{"compound": "calcium antimonide (Ca2Sb)", "space_group": "P4/nmm", "method": "r2SCAN+rVV10", "DOS(E_F) [per eV per atom]": 0.12}
{"compound": "Mg2MnGa3", "space_group": "Cmcm", "method": "DFT (r2SCAN)", "DOS(E_F) [per eV per atom]": 0.32}
{"compound": "lanthanum gold zinc germanide (La2AuZn3Ge4)", "space_group": "P-4m2", "method": "DFT (r2SCAN)", "DOS(E_F) [per eV per atom]": 0.19}
{"compound": "TiIrZn2 intermetallic", "space_group": "P2_1/m", "method": "DFT (r2SCAN)", "DOS(E_F) [per eV per atom]": 0.37}
{"compound": "potassium silver plutonium sulfide (K4AgPu3S8)", "space_group": "C2/m", "method": "r2SCAN+rVV10", "DOS(E_F) [per eV per atom]": 0.49}
{"compound": "La2PS", "space_group": "Pmmn", "method": "r2SCAN+rVV10", "DOS(E_F) [per eV per atom]": 0.36}
{"compound": "V4Mo intermetallic", "space_group": "R-3m", "method": "DFT (r2SCAN)", "DOS(E_F) [per eV per atom]": 1.25}
{"compound": "Au5Zn3In intermetallic", "space_group": "P6_3/mcm", "method": "DFT (r2SCAN)", "DOS(E_F) [per eV per atom]": 0.20}
{"compound": "sodium palladium neptunium selenide (NaPdNp2Se4)", "space_group": "Cmcm", "method": "DFT (r2SCAN)", "DOS(E_F) [per eV per atom]": 0.43}
{"compound": "Ti2VIr", "space_group": "P42/mmc", "method": "DFT (r2SCAN)", "DOS(E_F) [per eV per atom]": 0.77}
{"compound": "Ca2GaSbP", "space_group": "P2_1/m", "method": "r2SCAN+rVV10", "DOS(E_F) [per eV per atom]": 0.38}
{"compound": "tantalum phosphide (Ta5P4)", "space_group": "I4/m", "method": "DFT (r2SCAN)", "DOS(E_F) [per eV per atom]": 0.30}
{"compound": "AgBrCl", "space_group": "Cm", "method": "r2SCAN+rVV10", "DOS(E_F) [per eV per atom]": 0.23}
{"compound": "WAlB4", "space_group": "Immm", "method": "DFT (r2SCAN)", "DOS(E_F) [per eV per atom]": 0.31}
{"compound": "Mg2Pd3Al", "space_group": "P-3m1", "method": "DFT (r2SCAN)", "DOS(E_F) [per eV per atom]": 0.36}
{"compound": "CeYS2F2", "space_group": "P4mm", "method": "DFT (r2SCAN)", "DOS(E_F) [per eV per atom]": 0.015}